Computed values

1. monoclinic Dy2MoO5 (P2/m): r2SCAN bulk modulus 167 GPa